DFT results

Within ωB97X-D3(BJ), gaseous GaHEt2⁺ (doublet, cation of: diethylhydridogallium) is found to have a lowest Hirshfeld spin population on one ethyl ligand of 0.07 and a highest Hirshfeld spin population on one ethyl ligand of 0.73.